| formula | symmetry | system | method | remark | result | expt. |
|---|---|---|---|---|---|---|
| Zr₃Si₃N₈ | No. 146 | C-on-N substitution (CN) (next to 3 Zr), 1 in 16 | LDA | doubtful: it includes the strain energy of another functional's geometry | substitution energy 4.87 eV | - |
| NbCo intermetallic | No. 194 | (10-10) facet, 12.9 Å film | LDA | - | work function 4.58 eV | - |
| AuAg₄ intermetallic | - | film, in (001) orientation,, about 10 Å thick ({100} on the underlying cubic axes), with Pd for the outermost Ag | LDA | - | work function 5.51 eV | - |
| niobium tungsten vanadium sulfide NbWV₂S₈ | No. 44 | P-on-S substitution (P_S) (site 2 of 4), 1 in 16 | r2SCAN | - | density of states within about 0.4 eV of the Fermi level 0.351 states/eV per atom; spin polarisation near the Fermi level 6.13 %; net spin moment of the cell 2.861 μB; largest spin moment on one atom 1.050 μB | - |
| hafnium titanium carbide HfTi₂C₂ | No. 166 | (11-20) facet, 7.9 Å film | PBEsol | - | surface energy 3.02 J/m2 | - |
| Pd₃AgCu₂ intermetallic | No. 164 | - | r2SCAN+SOC | - | density of states within about 0.2 eV of the Fermi level 0.451 states/eV per atom | - |
| yttrium aluminum carbide YAl₃C₃ | No. 194 | Sn-on-Al substitution (SnAl) (3-fold site), 1 in 18 | HSE06 | doubtful: it includes the strain energy of another functional's geometry | substitution energy 3.04 eV | - |
| francium yttrium lutetium sulfide Fr₃YLu₂S₆ | No. 12 | - | PBEsol | - | longitudinal speed of sound in a polycrystal 3.631 km/s; transverse speed of sound in a polycrystal 2.111 km/s; elastic Debye temperature 230.0 K | - |
| potassium lead tin arsenide K₂PbSnAs₂ | No. 156 | (11-20) facet, 4.2 Å film | r2SCAN | - | ionization energy 3.53 eV | - |
| ordered AgInS₀.₅Te₁.₅ | No. 5 | - | HSE06 | - | volume 31.6 Å³/atom | - |
| tungsten molybdenum germanide WMo₂Ge₆ | No. 71 | (010) facet, 16.4 Å film | r2SCAN+SOC | - | work function 4.52 eV | - |
| germanium monoselenide | No. 166 | - | rVV10 | - | formation energy -0.24 eV/atom | GeSe (Pnma): formation enthalpy = -50.3 kJ/mol (298.15 K, fluorine combustion calorimetry) |